Simulation summary

crystal & symmetry & functional & density [g/cm³] & energy above competing phases [meV/atom] & cohesive energy [eV/atom] & states at Fermi level [per eV per atom] \\
\hline
WTa & No. 227 & DFT-r2SCAN & 18.07 & 39 & 8.03 & 0.73 \\